Compound, Space group, Case, Method, Remark, Result
intermediate of the gas-phase ligand exchange MoH2Cp2 + AlH3 → MoH3Cp + AlH2Cp, -, "singlet, with both the old and the new bonds", ωB97X-D3(BJ), -, "ΔS(298 K, 1 bar) relative to separated reactants -155.2 J/(mol K); Mo–Al distance for the extra bond between the two reactants 3.05 Å; MBO of the extra Mo–Al bond between the two reactants 0.26; sum of Hirshfeld charges on the atoms of the first reactant 0.20 e"
reaction step from Al(CH3)3Cl* and WCl4* to Al(CH3)2Cl* and W(CH3)Cl4* on the W(110) facet, -, -, harmonic transition-state theory on RPBE//rev-vdW-DF2, "the barrier may be far too high, as the path may not begin at the reactant's lowest pose; the path may not begin at the reactant's pose; only an estimate, as no saddle converged", "common logarithm of the rate constant of the back reaction in s⁻¹ per site, at 300 °C and unit coverages 0.6"
"one Zr atom on suspended graphene with a H-saturated double vacancy, each of its 4 edge atoms bearing one H", -, -, r²SCAN+rVV10, not checked against measurements; leaving the opening costs more, trans-sheet penetration energy barrier measured from the as-landed position 1.28 eV
otherwise H-terminated Si(001)-(2×1) with rebonded SB steps, -, "reaction Si2H5* + H* → SiH2* + SiH4(g) (elimination from an adsorbed fragment; the group's SiH3 leaves with the other site's H) at two neighbouring rebonded atoms at a step's foot (Si-Si2H5 and Si-H), 4.73 nm² cell", HSE06-D3(BJ)//r²SCAN+rVV10 with a ωB97M-V cluster correction, not checked against measurements, "ΔE_rxn (separated products) 1.34 eV; ΔE(ads. products), pre-desorption reaction energy 1.04 eV; E_des of the gaseous product 0.30 eV"
the reaction SiCl* → Cl* + Si* on Mo(110), -, -, rev-vdW-DF2, the saddle is mainly another motion than the bond's breaking, "Si–Cl distance in the transition state, breaking bond 2.17 Å; transition-state imaginary-mode wavenumber with immobile slab atoms, sign dropped 68 cm^-1; net charge on the adsorbate at the saddle point (Bader partitioning) -0.44 e; ΔZPE‡ (forward) -0.01 eV"
dissociation of adsorbed SiCl4 into adsorbed SiCl3 and Cl on Ni/Si-terminated NiSi(111) at a preadsorbed Si coverage of 2.6 nm⁻², -, 1.16 nm² cell, RPBE//rev-vdW-DF2, "the reactant is unbound in this method, so this means little", "forward barrier Ea,fwd, referenced to the adsorbed reactant 0.87 eV"
AlMe2Cl adsorbed on bare α-MoO3(010), -, "coverage 0.77 per nm², intact", r²SCAN+rVV10, "not checked against measurements; the gap nearly closes, so it's sensitive to the cell and method; at best metastable, as a reacted form is lower in r2SCAN+rVV10", adsorption energy with respect to 1/2 (AlMe2Cl)2(g) -0.19 eV
reaction of H2O with Si(OH)(GeH3)(SiH3)2 in water to give Si(OH)2(GeH3)(SiH3) and SiH4, -, "undissociated molecules at 1 mol/L in pure water, no explicit solvent", PBE0-D3(BJ)/SMD//B3LYP-D4, checked against only a few measurements, ΔrG(25 °C) -78.7 kJ/mol
gaseous C2F5Br, -, name: bromopentafluoroethane, ωB97M-V//ωB97X-D3(BJ), -, IE_v 11.68 eV; IP_ad 11.23 eV
electron-impact ion-pair formation from gas-phase PbOCl2 giving PbCl2⁺ and O⁻, -, -, PBE0-D3(BJ)//ωB97X-D3(BJ), not checked against measurements, "Eth (thermochemical, 0 K) 9.31 eV"
reaction of HF with Si(OH)3(NH2) in water to give NH3 and SiF(OH)3, -, "undissociated molecules at 1 mol/L in pure water, no explicit solvent", r²SCAN-D4/SMD//B3LYP-D4, checked against only a few measurements; the continuum hydrates HF too weakly, ΔrG(25 °C) -83.5 kJ/mol
gas-phase dissociative ionization e⁻ + ZnPh → Zn⁺ + Ph + 2 e⁻, -, -, ωB97M-V//ωB97X-D3(BJ), not checked against measurements, "Eth (thermochemical, 0 K) 10.46 eV"
low-density a-InGaZnO4 model with ρ = 4.75 g·cm⁻³, -, "O atom (of a hydroxyl; neighbours Zn at 1.91 Å (which has 4 O), In at 2.26 Å (4 O); H at 0.977 Å; 0.98 Å from the defect) at interstitial H (charge -1; as a hydroxyl; nearest metals Zn at 2.3 Å, Ga at 2.3 Å, In at 2.6 Å, In at 2.8 Å and In at 2.8 Å)", HSE06 on r²SCAN geometries, "such values missed their lab check; a learned potential made the glass; it may ionize in a larger cell; metals trap two of the electrons, and in HSE06 such forms are almost never as stable as charge +1; includes a lasting rearrangement of the glass", ¹⁷O C_Q -5.35 MHz; electric field gradient asymmetry parameter 0.85
gaseous Ru(CH3O)Cl3, -, -, r²SCAN-D4//ωB97X-D3(BJ), a ground state's spin is unsure, triplet energy relative to the singlet state 8.6 kJ/mol; energy of the quintet relative to the singlet -6.6 kJ/mol
gas-phase ion-pair formation e⁻ + B(NMe3) → B⁻ + NMe3⁺ + e⁻, -, -, r²SCAN-D4//ωB97X-D3(BJ), not checked against measurements, "Eth (thermochemical, 0 K) 8.00 eV"
bare RuAl (110) substrate, -, "C atom (bonded to O and 2 C, and to Ru of the surface) of intact adsorbed acetone, coverage 1.00 per nm²", PBEsol ΔSCF on r²SCAN+rVV10 geometries, not checked against measurements, "core-level C 1s binding-energy shift (relative to C bonded to O and 2 C in gaseous acetone, after adding the adsorbate-free surface's work function) -3.37 eV"
the aqueous equilibrium [B(OH)3] + H2O2 ⇌ [B(HO2)(OH)2] + H2O, -, "ligand, in any protonation state: peroxide", PBE0-D3(BJ)/SMD//B3LYP-D4 with 12 explicit outer waters, "not checked against measurements, and ωB97M-V/SMD's mean absolute error on binding constants is 1.8 log units", decimal logarithm of the equilibrium constant K at 25 °C 0.5
gaseous SiH(NH2)3⁺, -, "doublet, cation of: triaminosilane", ωB97X-D3(BJ), -, minimum Hirshfeld fragment spin population ρs among the NH₂ ligands 0.01; maximum Hirshfeld spin population on a single amido ligand 0.48
S-site O in free-standing GaS single layer, -, -, HSE06, "such sites, shapes and spins missed their lab check", "overall spin moment when the charge is 0 0.0 μ_B; shortest O–Ga bond length, charge state 0 1.95 Å; Bader charge of the O atom in charge state 0 -1.31 e; overall spin moment when the charge is -1 1 μ_B; shortest O–Ga bond length, charge state -1 1.95 Å; Bader charge of the O atom in charge state -1 -1.31 e"
reaction Ir(chd)* + O* → Ir* + cyclo[CH(O)CHCH2CH2CHCH]* on Ir(111), -, "chd: 1,3-cyclohexadiene", harmonic transition-state theory on RPBE//rev-vdW-DF2, "the saddle is only one stage's, and another may be higher; a much lower path may exist; DFT didn't follow the whole path", "log₁₀(k1/s⁻¹), forward step, per site with θ = 1 for each adsorbed reactant, T = 200 °C -20.1; log₁₀(k1/s⁻¹), forward step, per site with θ = 1 for each adsorbed reactant, T = 300 °C -14.6; log₁₀(k1/s⁻¹), forward step, per site with θ = 1 for each adsorbed reactant, T = 400 °C -10.8; common logarithm of the rate constant of the back reaction in s⁻¹ per site, at 300 °C and unit coverages 3.1"
amorphous In-Ga-Zn-O (In:Ga:Zn = 2:1:1), -, "Zn atom (bonded to 5 O at 1.97 to 2.09 Å), defect-free, quenched sample 4", HSE06 on r²SCAN geometries, such values missed their lab check; a learned potential made the glass, nuclear quadrupole coupling constant C_Q of ⁶⁷Zn 21.6 MHz
W segregant at the coincidence interface between Cu(111) and β-Si3N4(0001), -, "one solute atom per 0.50 nm², matched at 9:1 surface cells, rotated by 0°, Si3N4 strained by -0.3% and -0.3%", RPBE, "the same calculation in r2SCAN missed its lab check; an idealized interface, with no sites tried inside the Si3N4; the conductor would break within itself first; the fracture surfaces are metastable", "effect of solute on work of separation, per solute atom, Rice-Wang (positive = cohesion-enhancing, negative = embrittling), Cu-side fracture surface carrying the solute 0.70 eV"
cubic indium oxide, -, "N_O, charge -1, C1 symmetry, atom: the defect's N, with 4 In as neighbours", r²SCAN, -, Einstein wavenumber ν̃_E in the stiffest direction with the remaining atoms held fixed 668 cm^-1; middle principal Einstein frequency of the atom with the rest of the lattice held fixed 527 cm^-1; Einstein wavenumber along the softest principal axis (all other atoms fixed) 507 cm^-1
MoCl5 on bare beta-Mo2N(001), -, "coverage 0.69 per nm², intact", r²SCAN+rVV10, "this method missed its lab check; the surface is metastable, as it has a lower form", "adsorption energy, defined as E(adsorbate/surface) − E(surface) − E(free adsorbate) -7.23 eV"
α-molybdenum disilicide, I4/mmm, Mn_Mo, r²SCAN, not checked against measurements, "relaxation volume ΔV_rel -4.4 Å³; local moment of the impurity atom 1.4 μ_B; ΔM_tot (defective minus pristine cell) 1.1 μ_B; strain derivative of the formation energy under tensile biaxial strain in the (001) plane 75 meV/%; ∂E_form/∂ε for [100] uniaxial loading with free lateral relaxation, tensile strain positive 29 meV/%"
"near-interface regular oxygen atom, a-SiO2 on a-InGaZnO4", -, "4.3 Å into the amorphous InGaZnO4 from interface 2, total charge +1, reaction: O-H → H on another O, sought towards the channel's middle", r²SCAN + harmonic transition-state theory, one path at one site in one model; only H's modes are counted; no tunnelling; not checked against measurements, factor by which the forward reaction is faster with hydrogen than with deuterium at 125 °C 3.8; factor by which the forward reaction is faster with hydrogen than with deuterium at 400 °C 2.4
corundum (alumina), -, "N_O–Vac_O pair, charge +2, spin 1/2, about C1 symmetry, nucleus: O with 4 Al at 1.83 to 2.03 Å, 2.78 Å from the atom with the most spin", DD-PBE0 on HSE06 geometries, -, isotropic part of the ¹⁷O hyperfine tensor -9.94 MHz; electron–nuclear dipolar coupling constant T for ¹⁷O (A∥ = A_iso + 2T) -5.10 MHz; ¹⁷O quadrupole coupling constant 2.25 MHz; site spin magnetisation (Voronoi-cell integration) 0.028 electrons
gaseous BMe2(NH3), -, name: amminedimethylboron, PBE0-D3(BJ)//ωB97X-D3(BJ), not checked against measurements; the ion is at best metastable; a dipole-bound anion wouldn't show in this basis, adiabatic EA (anion relaxes to weakly associated fragments) -0.66 eV
cubic diamond (carbon), -, "O_C–O_C pair, charge -2, atom: C with 1 O at 1.36 Å and 3 C at 1.51 to 1.58 Å, 1.4 Å from the defect", r²SCAN ΔSCF, such values missed their lab check, "binding-energy shift of the C 1s photoemission peak from its position in the defect-free material -0.18 eV; initial-state component of the carbon 1s XPS chemical shift, referenced to the defect-free host -0.28 eV; ΔEB(C 1s) due to final-state effects (vs. the pristine host) 0.10 eV"
Cu, Fm-3m, "adsorbed atomic S on the (100) surface, unreconstructed, with the step along [011], on the vicinal (9 -1 1) surface with terraces 11.4 Å wide, one S per 7.6 Å of step, with S at the step, bonded to 2 Cu of the step's edge and 2 Cu of the terrace", RPBE on rescaled PBEsol geometries, not checked against measurements, E − E(most stable terrace site) -0.02 eV
Al3Pt2, P-3m1, "Pt randomly substituted for Al, 6.0 per 100 lattice sites, or 10% of the Al sites, atoms at rest, averaged over directions", LDA + Kubo-Greenwood on PBEsol geometries, "not checked against measurements; spin-orbit coupling, which is left out, would probably raise it", residual (zero-temperature) resistivity 65.6 μΩ cm; concentration-normalised residual resistivity of the defects 11 μΩ cm per % of sites
isolated neutral He–Cu atom pair, -, "lowest electronic state found, relative to the separate atoms", scalar-relativistic r²SCAN, not checked against measurements, interaction energy at a separation of 2 Å 0.243 eV; interaction energy at a separation of 2.2 Å 0.163 eV; interaction energy at a separation of 2.4 Å 0.108 eV; interaction energy at a separation of 2.6 Å 0.070 eV; interaction energy at a separation of 2.8 Å 0.045 eV